Bi$_{2}$SSe$_{2}$ (space group C2/m, No. 12) / AM05 (remark: doubtful) / electron effective mass 0.15 mₑ
Al$_{3}$Ga$_{3}$InAs$_{7}$ (space group R3m, No. 160) / r²SCAN / electron effective mass 0.08 mₑ
brannerite-type zinc metavanadate (space group C2/m, No. 12), under uniaxial strain of -1% in the [001] direction / GGA-PBEsol (remark: doubtful) / electron effective mass 1.60 mₑ
GaLuH$_{4}$F$_{2}$ (space group I4/mmm, No. 139) / vdW-DF / electron effective mass 0.35 mₑ